Simulation summary

HCl* dissociation to Cl* + H* on Pt-precovered (7.6 nm⁻²) Si-terminated PtSi(011) (axes b < a < c), 1.58 nm² cell | rev-vdW-DF2 (remark: this method missed its lab check on clean surfaces' barriers; the surface itself rearranges; the layer rearranges into a lower form than its reference; the layer has a lower arrangement that the search missed; the saddle has no imaginary mode on a rigid slab) | reverse activation barrier from the separately adsorbed products 1.51 eV
cubic TaC (tantalum carbide) (#225), freestanding (100) thin film (t = 2.23 nm), 10 atomic layers, 300 K, current along [011] | PBEsol + non-self-consistent spin-orbit coupling on rescaled r2SCAN geometries (remark: not checked against measurements) | conductance per unit width in the ballistic limit (Fermi energy shifted by -0.2 eV) 26.3 G₀/nm | conductance per unit width in the ballistic limit (Fermi energy shifted by -0.1 eV) 26.9 G₀/nm | conductance per unit width in the ballistic limit (Fermi energy shifted by +0.1 eV) 29.4 G₀/nm | conductance per unit width in the ballistic limit (Fermi energy shifted by +0.2 eV) 33.4 G₀/nm
fcc Ag Σ9 (221)/[1-10] symmetric tilt GB with Ga substituted for Ag, one Ga atom per 0.51 nm² of boundary, pulled along its normal at 0 K with the lateral lattice held, 80-site bicrystal 5.8 Å across at its narrowest with boundaries 14 Å apart | RPBE (remark: not checked against measurements; too small to tell from the scatter between runs) | ideal tensile strength change Δσ_max/σ_max(clean GB) -5.2 %
gas-phase dissociative electron attachment e⁻ + ScH(tBu)2 → ScH(tBu)⁻ + tBu | ωB97M-V//ωB97X-D3(BJ) (remark: not checked against measurements; spin-contaminated) | 0 K thermochemical limit for the reaction 1.97 eV
Nb_3 cluster on the clean wurtzite ZnO(10-10) surface, unreacted with the surface | r2SCAN+rVV10 (remark: this method missed its lab check; rests on an intact structure that is metastable against reacting with the surface; the flat form isn't level) | E(heaped or upright) − E(flat-lying) 1.08 eV
GaN(0001) with θ(OH) = 0.75 and θ(H2O) = 0.25 per top-layer Ga atom, reaction O-H* + WF6 → O-WF5* + HF (first ligand exchange), 1.05 nm² cell | HSE06-D3(BJ)//r2SCAN+rVV10 (remark: not checked against measurements; other bonds change too; the polar slab has an unscreened field) | E_ads of the unreacted molecule (negative = bound) -1.71 eV | reaction energy with both reactants and products at infinite separation -0.95 eV | energy of the adsorbed products relative to the separated reactants, before desorption -1.42 eV | E_des (product) 0.46 eV
Ir (Fm-3m), cleavage through a sheet of Al on Ir sites in the (111) plane, 3.91 Al per nm² or 1 per 4 primitive cells of the plane, neutral cell, cut between atomic planes 2.22 Å apart, with Al in the crystal before cleaving | r²SCAN | partial charge on aluminum from Bader analysis 2.25 e | minimum Al-Ir distance 2.715 Å | elongation along the sheet normal 0.01 Å
α-cristobalite SiO2(101) with 4.9 single silanols per nm², reaction O-Si(OEt)3* + N2H4 → O-Si(OEt)2(NHNH2)* + EtOH (co-reactant's ligand exchange; following O-H* + Si(OEt)4 → O-Si(OEt)3* + EtOH; the grafted Si is bonded to one O of the surface), 1.63 nm² cell | r2SCAN+rVV10 (remark: not checked against measurements) | binding energy of the reactant to the surface (negative if bound) -0.91 eV | E_rxn (non-interacting reactants to non-interacting products) 0.57 eV | E(separated products) − E(separated reactants) at the best site found 0.38 eV | reaction energy ΔEr before product desorption, referenced to the separated reactants -0.08 eV | energy cost of releasing the product molecule from the surface into the gas phase 0.66 eV
aqueous cleavage of the Si-C bond of SiH-CH2 at a corner of the cage Si4(CH2)6, whose other corners bear H (a cluster model of SiC) by HF, 3 further explicit waters, etchant at 1 mol/L, direct path with no adduct | ωB97M-V/SMD//B3LYP-D4 (remark: this method missed its lab check) | ΔG‡ at 25 °C (maximum rise in G from the reactants or any prior minimum) 183.6 kJ/mol | lg(k/s⁻¹) per bond from Eyring theory at 25 °C and c(etchant) = 1 mol/L -19.4 | log_10 of the per-bond second-order Eyring rate constant (M⁻¹ s⁻¹) at 25 °C in the dilute limit -19.4
dissociation of adsorbed HCl into Cl* and H* on Mo(321) at a Cl precoverage of 7.2 nm⁻², 1.11 nm² cell | rev-vdW-DF2 (remark: this method missed its lab check on clean surfaces' barriers; the saddle has no imaginary mode on a rigid slab; any barrier to entering the layer is left out; the saddle is mainly another motion than the bond's breaking; the top lies below the separated reactants or products) | transition-state energy referenced to the vapour-phase reactant -0.23 eV
a-InGaO (In:Ga = 1:1), Ga atom (bonded to 4 O; 2.55 Å from the defect) at interstitial H (charge -1; as a hydroxyl; nearest metals Ga at 2.3 Å, Ga at 2.6 Å, In at 2.6 Å, In at 2.9 Å and Ga at 3.1 Å) | HSE06 on r2SCAN geometries (remark: such values missed their lab check; a learned potential made the glass; metals trap two of the electrons, and in HSE06 such forms are almost never as stable as charge +1; includes a lasting rearrangement of the glass) | ⁷¹Ga quadrupolar coupling constant C_Q 14.6 MHz
gaseous IrCp(NCMe), name: (acetonitrile)(cyclopentadienyl)iridium | G0W0@ωB97X-D3(BJ)//ωB97X-D3(BJ) (remark: not checked against measurements) | binding energy of occupied level 19 counted down from the HOMO, degenerate levels counted once 27.9 eV
the reaction CoH(PF3)2* → CoH(PF3)* + PF3* on Co/Si-terminated CoSi2(110) | r2SCAN+rVV10//rev-vdW-DF2 (remark: the same calculation in rev-vdW-DF2 missed its lab check) | reaction barrier measured from the adsorbed reactant 0.83 eV
a-InGaO (In:Ga = 2:1), O atom (bonded to 3 In and 1 Ga; 3.83 Å from the defect) at an O vacancy holding one H (charge -1; as H on metal; the missing O was bonded to 1 In and 2 Ga; nearest metals In at 1.7 Å, Ga at 1.9 Å, Ga at 2.4 Å, In at 3.2 Å and Ga at 3.4 Å) | r²SCAN (remark: not checked against measurements; a learned potential made the glass; it may ionize in a larger cell; metals trap two of the electrons, and in HSE06 such forms are almost never as stable as charge +1; without the cell's charged background, about 0.2 eV higher per unit of positive charge; with the core hole its sign may differ) | O 1s BE shift (initial state only) vs. mean O BE of the defect-free film 0.29 eV | initial-state O 1s core-level binding energy shift relative to the same atom in the defect-free structure 0.18 eV
the reaction Mo(PF3)3* → Mo(PF3)2* + PF3* on Mo/Si-terminated tetragonal MoSi2(110) | harmonic transition-state theory on optB88-vdW//rev-vdW-DF2 (remark: the same calculation in rev-vdW-DF2 missed its lab check on barriers; a ligand is bound by another atom than usual; no saddle, and the path may rise further) | log10 kf(200 °C) in s⁻¹ 11.3 | log10 kf(300 °C) in s⁻¹ 11.5 | log10 kf(400 °C) in s⁻¹ 11.7 | 300 °C reverse rate constant per site at unit coverages, log10(k/s⁻¹) 12.1
vapor-phase oxidative addition (OA) step RuCl4 + N2H4 → Ru(NH2)2Cl4 | PW6B95-D3(BJ)//ωB97X-D3(BJ) (remark: the same calculation in ωB97M-V missed its lab check on transition metals' reaction enthalpies; a ground state's spin is unsure; spin-contaminated; a species has a lower, rearranged form; the path may end in a higher isomer of the product) | ΔH of reaction at 298 K -10.5 kJ/mol
bare C54-TiSi2(001), S atom (bonded to 2 Si and Ti of the surface) of reacted SF4 (split into S (on Si and Ti), 3 × F (on Ti) and F (on Si and Ti)), coverage 0.64 per nm² | PBEsol ΔSCF on r2SCAN+rVV10 geometries (remark: its lab check passed, but had no case like this; the thin slab distorts; the surface is metastable, as it has a lower form; other products may be lower) | binding energy of the S 2p3/2 photoemission line (zero at the Fermi level, calibrated using one measured line) 162.23 eV
hydroxylated m-ZrO2(001) slab with 7.5 bridge-bonded OH per nm² of surface, Hf atom (in C6H16HfN2; bonded to 2 N, and to 3 O of the surface) of the adsorbed product of the step O-H* + O-Hf(NEtMe)3* → (O)2Hf(NEtMe)2* + HNEtMe (earlier: Hf(NEtMe)4 binds at O-H and loses NEtMe as HNEtMe), coverage 0.93 per nm² | PBEsol ΔSCF on r2SCAN+rVV10 geometries (remark: not checked against measurements; the product may have lower forms; less sure for a transition metal in a compound) | Hf 4f7/2 binding energy shift relative to Hf bonded to 4 N in gas-phase Hf(NEtMe)4 0.49 eV
monoclinic InGaZnO4 (IGZO) (#10), pair made of a Hf-on-In substitution and a Ga vacancy, with its cations ordered, on the In site with 6 O neighbours at a mean 2.19 Å, net spin 1 μB at charge -1 and 0 μB at charge -2 | DD-r2SCAN (remark: from an extrapolated curve; such barriers missed their lab check, and real ones can be far lower) | classical hole capture barrier at charge -2 from the configuration coordinate diagram 0.26 eV
Zn2SnO4 (P4122) with In on 12.5% of the Zn sites (3.1×10²¹ cm⁻³), periodic array of neutral dopants, site beside 4 O, at the undoped r2SCAN lattice, site symmetry 2, no spin-orbit coupling | LAK on r2SCAN geometries (remark: not checked against measurements; another form is close in energy, and other methods may prefer it) | VBM shift upon doping, with host-core alignment -0.098 eV | retained spectral weight at the valence band maximum (VBM) 98 % | fraction of the valence band edge state on indium 0.4 % | ΔEC on doping (host-core aligned) -0.369 eV | conduction-band-edge spectral weight after doping 97 % | fraction of the conduction band edge state on indium 14 %
η2-CuAl(001) (Al/Cu-terminated, axes b < c < a) with a CHC adlayer, 1.23 nm² cell | optB88-vdW//rev-vdW-DF2 (remark: not checked against measurements) | ΔEf per adsorbate at 0.8 nm^-2 vs. CH4(g) and H2(g), mean 3.42 eV
hydroxylated (0001) surface of hexagonal La2O3 with 10.0 OH groups per nm², surface O atom (bonded to O and 5 La; 3.5 Å below the adsorbate-free surface's top heavy atom) beside reacted XeF2 (split into Xe (with no bond to the surface) and 2 × F (on La)), coverage 0.83 per nm² | HSE06 ΔSCF on r2SCAN+rVV10 geometries (remark: its lab check passed, but had no case like this; one of several forms of this termination; the surface is metastable, as it has a lower form; the substrate's O line converged slowly; other products may be lower; a little less sure, as it converged slowly) | XPS chemical shift of O 1s from the substrate component 3.15 eV
amorphous In-Ga-Zn oxide (In:Ga:Zn = 1:1:2), O atom (bonded to 2 In and 1 Zn at 1.87 to 2.15 Å), defect-free, quenched sample 7 | r2SCAN with semicore states (remark: such values missed their lab check; a learned potential made the glass) | NQCC C_Q for ¹⁷O 3.98 MHz
zinc-blende GaAs (F-43m), Au on Ga's site, charge +1, spin 3/2, about C3v symmetry, nucleus: As with 3 Ga at 2.46 to 2.47 Å and 1 Au at 2.53 Å, 2.53 Å from the atom with the most spin | PBEsol on HSE06 geometries (remark: the ground state is unsure; not a gapped ground state in this method; the isotropic part lacks core polarization; in a test radical the isotropic part was over 25% off the all-electron value) | ⁷⁵As isotropic hyperfine coupling constant a_iso 38.8 MHz | axial component T of the As-75 hyperfine tensor (A∥ = a_iso + 2T) 26.0 MHz